Crystal & Space group & Theory & PBEsol bandgap without the f bands for the valence state in the Hubbard-I approximation [eV] \\
\hline
Ba2NdSbO6 & R-3 & DFT-PBEsol & 3.9 \\